Calculated properties

Pt3S3SeTe2 (space group P3m1), P3m1 configuration, 17% heteroatomic pairs; HSE06+D3(BJ) (remark: doubtful: it includes the strain energy of another functional's geometry); heat of formation -0.43 eV atom⁻¹
ZrMnO4 (space group P21/c); r2SCAN meta-GGA; V/N 11.0 Å^3/atom
rock-salt TaC (space group Fm-3m), -2.4% biaxial strain in the (111) plane; GW (G₀W₀@PBEsol); DOS near E_F (about ±0.2 eV) 0.283 states/eV per atom; mean Fermi velocity ⟨v_F⟩ 10.44 10⁵ m/s
Sn3S2Se4 (space group P3m1); DFT-LDA (remark: doubtful: it includes the strain energy of another functional's geometry); configurational energy relative to the ordered P-3m1 structure containing 33% unlike pairs -0.269 meV per atom
CuMo14Nb (space group Cmmm); MACE-MPA-0 (machine-learned potential); G_VRH 94.41 GPa; polycrystalline Young's modulus (Hill) 254.7 GPa; Poisson's ratio from the Hill-averaged bulk and shear moduli 0.349; polycrystalline P-wave velocity 6.412 km s⁻¹; polycrystalline shear wave velocity 3.087 km s⁻¹; elastic-constant Debye temperature T_D 412.5 K
BaCa2CdInZn2 (space group R3m); r2SCAN meta-GGA; DOS near E_F (about ±0.2 eV) 0.599 states/eV per atom; G_VRH 15.94 GPa; polycrystalline Young's modulus (Hill) 40.63 GPa; elastic stiffness c11 65.22 GPa; elastic stiffness c12 28.34 GPa; elastic stiffness c13 17.84 GPa
GeIrNi3Si (space group P-6m2); HSE06 hybrid DFT (remark: doubtful: it includes the strain energy of another functional's geometry); heat of formation -0.34 eV atom⁻¹
cubic perovskite SrTaO3 (space group Pm-3m), +3% biaxial strain in the (110) plane; HSE06 hybrid DFT; DOS near E_F (about ±0.2 eV) 0.197 states/eV per atom; energy difference ΔE with respect to the unstrained lattice 22.75 meV per atom; mean in-plane stress (negative in compression) 8.941 GPa
Ag2PdSe2 (space group Immm); DFT (PBEsol); heat of formation -0.05 eV atom⁻¹
FeGa3La (space group I4mm); MS-B86bl; magnetic moment per atom 0.51 μB per atom
SSeW (space group Pm); DFT-LDA (remark: doubtful: it includes the strain energy of another functional's geometry); heat of formation -0.81 eV atom⁻¹
Zr3C4 (space group Immm); SOGGA11; V/N 12.3 Å^3/atom
3R-AgGaO2, -0.8% uniaxial deformation along [0001]; WC; effective mass of electrons 0.32 m_e
Co4Ni3Pt (space group Pmm2), under biaxial strain of -2% in the (010) plane; HISS (remark: doubtful: the cells may be in different spin or electronic states, so their differences needn't come from the stated change); DOS near E_F (about ±0.2 eV) 0.301 states/eV per atom; spin polarization near E_F -30.18 %; largest local magnetic moment (spin contribution) 2.311 Bohr magnetons
CsF6Os (space group R-3m), -0.5% uniaxial deformation along [1-100]; OFR2 (remark: doubtful); effective mass of electrons 5.68 m_e
Cr9W4 (space group R-3m), under biaxial strain of -2.4% in the (0001) plane; DFT (PBEsol); DOS near E_F (about ±0.4 eV) 1.089 states/eV per atom; energy difference ΔE with respect to the unstrained lattice 24.99 meV per atom; mean in-plane stress (negative in compression) -13.54 GPa
AuCuIn2Ni2 (space group P-6m2); PET-OMat-S (machine-learned potential); lowest zone-center optical phonon frequency (negative if imaginary) -60.21 cm-1
AlAs3Ga4N2 (space group R3m), at a pressure of 15 GPa; HSE06 hybrid DFT; computed bandgap energy 0.00 eV
CrIrO8Sc2 (space group Cmmm); vdW-DF-cx; DOS near E_F (about ±0.4 eV) 0.465 states/eV per atom; spin polarization near E_F 21.19 %; largest local magnetic moment (spin contribution) 1.423 Bohr magnetons
C14H10 (space group P2_1), at a pressure of 2 GPa; PBEsol+D3(BJ); computed bandgap energy 2.69 eV
Mg2O8Ta3 (space group C2/m); r2SCAN meta-GGA (remark: doubtful: a missing or small moment may come from starting with too little spin, or none); heat of formation -2.81 eV atom⁻¹
Ti4Rh4AsP3 (space group P-43m); DFT-LDA; V/N 15.4 Å^3/atom
Cs2F6NaZn (space group Fm-3m); PET-MAD-S 1.6 (machine-learned potential); bulk modulus 39 GPa
Cl4Cs2O2U (space group C2/m), under biaxial strain of +0.75% in the (001) plane; DFT (PBEsol) (remark: doubtful); directional harmonic mean hole mass ⟨1/m_h*⟩⁻¹ 8.310 m_e
CuMoO4 (space group C2/c); rVV10; lowest zone-center optical phonon frequency (negative if imaginary) 34.49 cm-1
CaLuMg6 (space group P-6m2); r2SCAN meta-GGA; bulk modulus 38 GPa
C2N2NiSSe (space group Cm), moments aligned in the same direction; rev-vdW-DF2; computed bandgap energy 0.24 eV
ordered ScHf3As0.5P1.5 (space group Amm2); DFT (PBEsol); heat of formation -0.96 eV atom⁻¹
Cu4Ni5SbSn2 (space group P3m1); MACE-MPA-0 (machine-learned potential); lowest zone-center optical phonon frequency (negative if imaginary) 30.34 cm-1
AsRbS3 (space group Immm), fixed CsAsS3 cell; DFT (PBEsol); directional harmonic mean hole mass ⟨1/m_h*⟩⁻¹ 1.062 m_e
InNi2PtSc4 (space group R-3m); MACE-MPA-0 (machine-learned potential); G_VRH 31.24 GPa; polycrystalline Young's modulus (Hill) 84.22 GPa; elastic stiffness c11 147.3 GPa; elastic stiffness c12 71.41 GPa; elastic stiffness c13 62.59 GPa; elastic stiffness c33 143.2 GPa
ordered Cd0.5Hg0.5S (space group Pna2_1); DFT (PBEsol) (remark: doubtful: the gap is so narrow that the bands may be inverted); directional harmonic mean hole mass ⟨1/m_h*⟩⁻¹ 0.128 m_e